First-principles data

| Formula | System | Theory | Remark | Result |
|---|---|---|---|---|
| interstitial oxygen near the interfaces of SiO2 on the polar basal faces of 4H-SiC | 0.7 Å into the amorphous SiO2 from interface 1, the Si face, (0001), of 4H-SiC against SiO2, bonded to 1 C + 1 Si at charge +2, bonded to 1 Si at charge -2 | HISS | one site in one model; the same calculation in HSE06 missed its lab check | position of the +2/0 charge transition level relative to the valence-band maximum of 4H-SiC 0.85 eV |
| C at an interstitial site near the interface between (0001)-oriented 4H-SiC and its Al2O3 overlayer | 1.0 Å into the amorphous Al2O3 from interface 1, the Si face, (0001), of 4H-SiC against Al2O3, bonded to 1 O + 1 Si at charge +2, bonded to 1 Al + 1 H + 1 O + 1 Si at charge -2 | TASK | one site in one model; includes a wider rearrangement of the stack; the defect moves or rebonds away from this site; the same calculation in HSE06 missed its lab check | position of the 0/-1 charge transition level relative to the valence-band maximum of 4H-SiC 2.07 eV |